formula	symmetry	system	method	remark	result
Pd₆RuMn₂	No. 69	-	N12	doubtful	computed band gap 0.00 eV
Al₄CuCo₂	No. 139	-	PET-OMat-S (machine-learned potential)	-	atomic volume 13.6 Å³/atom
BeCd4Se5	I-4	-	HSE06 hybrid DFT	-	average electron effective mass 0.13 m0
lithium orthotantalate	No. 6	-	DFT (PBEsol)	-	D_calc 4.638 g/cm³; nearest-neighbor distance averaged over all atoms 1.867 angstrom
TeAsBr	C2/m	-	HSE06+D3	-	atomic volume 28.8 Å³/atom
LaMg₂Ba	No. 225	-	PBEsol+SOC	-	DOS within ~0.2 eV of E_F 1.094 states/eV per atom
In₆Co	No. 123	-	HSE06 hybrid DFT	-	computed band gap 0.00 eV
Cd₃SSe₂	No. 156	ε_[0001] = +2.4%, uniaxial	r2SCAN meta-GGA	-	computed band gap 1.02 eV
NiAgCu6	Pmm2	-1% biaxial strain in the (010) plane	MACE-MPA-0 (machine-learned potential)	-	elastic strain energy 2.111 meV per atom; average in-plane normal stress (+ tensile, − compressive) -2.748 GPa
TaRuCa₂O₆	No. 12	-	MACE-MPA-0 (machine-learned potential)	-	lowest optical phonon frequency at Γ (imaginary shown as negative) 87.24 1/cm
Ti2Ir2Zn	P4/mbm	-	AM05	-	computed band gap 0.00 eV
HfSSe	No. 186	-	rev-vdW-DF2	-	average electron effective mass 0.51 m0
NbAg₃SeTe₃	No. 46	-	r2SCAN meta-GGA	-	atomic volume 32.2 Å³/atom
Zn₄PdU	No. 216	-	DFT (PBEsol)	-	D_calc 10.31 g/cm³; nearest-neighbor distance averaged over all atoms 2.722 angstrom; a-axis lattice constant 7.310 angstrom; ⟨d_NN⟩ (Zn site, 6-fold coordination) 2.584 angstrom
Mo2Se3Te	Cm	-	MACE-MPA-0 (machine-learned potential)	doubtful: it includes the strain energy of another functional's geometry	E_form -0.50 eV atom⁻¹
Ir2RhCo4Ni	P4/mmm	-	DFT (PBEsol)	-	atomic volume 11.6 Å³/atom
Bi₂HfBaO₈	No. 12	-	MACE-MPA-0 (machine-learned potential)	-	lowest optical phonon frequency at Γ (imaginary shown as negative) 43.79 1/cm
Al₆CoGe₂	No. 174	-4.5% uniaxial deformation along [112̄0], cell otherwise fixed	DFT (PBEsol)	-	DOS within ~0.2 eV of E_F 0.338 states/eV per atom; elastic strain energy 14.78 meV per atom; uniaxial stress (tension positive) -6.908 GPa
PdB	I41/amd	-	DFT (PBEsol)	-	computed band gap 0.00 eV
AuAs₃O₈	No. 12	-	PBEsol+U	-	computed direct band gap 0.869 eV
Pd₃Sr₂O₅	No. 65	15 GPa	optB88-vdW	-	computed band gap 0.00 eV
Cu₃BaSi	No. 129	-	DFT (PBEsol)	-	DOS within ~0.2 eV of E_F 0.521 states/eV per atom
InZr₆Hf	No. 38	ε_[001] = -1.6%, uniaxial	r2SCAN+SOC	-	DOS within ~0.4 eV of E_F 1.151 states/eV per atom
Sc2Ir3Pb2	R3m	-	r2SCAN+SOC	doubtful: it includes the strain energy of another functional's geometry	E_form -0.51 eV atom⁻¹
ScF3	Pm-3m	-	PBE0	-	computed direct band gap 10.11 eV
LiAcFeH6	P3m1	-1.5% uniaxial strain along [0001], other dimensions held	HSE06 hybrid DFT	-	computed band gap 2.81 eV
C₈H₆N₂O₂Te₄	No. 2	biaxial ε_∥ = +2%, (010) plane	HSE06+D3(BJ)	-	atomic volume 14.3 Å³/atom
β-CdUO₄	-	ε_[001] = +2.4%, uniaxial	r2SCAN meta-GGA	-	longest U bond length in the first coordination shell 2.201 angstrom; mean lateral strain ε_lat -0.997 %
Pt₃TcO₆	No. 65	(010) in-plane biaxial strain of +3%, no out-of-plane cell relaxation	rev-vdW-DF2	-	DOS within ~0.2 eV of E_F 0.511 states/eV per atom; elastic strain energy 30.68 meV per atom; average in-plane normal stress (+ tensile, − compressive) 13.27 GPa
AlHg₂CuSe₄	No. 8	ε_[001] = +1%, uniaxial	r2SCAN meta-GGA	-	elastic strain energy 0.256 meV per atom; uniaxial stress (tension positive) 0.353 GPa
V₂Nb₂Ti₃N₇	No. 160	-	PET-MAD-S 1.6 (machine-learned potential)	-	c44 177.4 GPa; ν_H 0.296; polycrystalline longitudinal sound velocity 8.229 km/s; isotropic aggregate V_S 4.431 km/s; θ_D from elastic constants 692.5 K
In₂Pd₂AgNi	No. 156	-	r2SCAN meta-GGA	-	E_form -0.32 eV atom⁻¹